Calculated properties

amorphous SiO$_{2}$ with 4.1 × 10¹⁴ Si-CH$_{3}$ groups/cm², etch step (*O)3Si(CH3) + HF(g) → (*O)2SiF(CH3) + *OH (HF breaking the Si-O back bond), at the Si that starts bonded to O at 1.62, O at 1.64, O at 1.67 and C at 1.85 Å, whose 1.62 Å bond breaks, 1.45 nm² cell by r2SCAN+rVV10 (remark: may include the release of crowding strain; one patch of a glass that a learned potential made; one site of one small amorphous model; charges from the smooth valence density) => q$_{Bader}$ summed over the atoms from the gas (adsorbed product state) -0.21 e
clean β-Si$_{3}$N$_{4}$(0001) surface, etch step *NH + HF(g) → F (on 1 Si) + *NH-H (HF splitting its H-F bond; once the site has reacted with 1 HF), 1.50 nm² cell by r2SCAN+rVV10 (remark: the surface is metastable, as it has a lower form; charges from the smooth valence density) => q$_{Bader}$ summed over the atoms from the gas (adsorbed product state) -0.32 e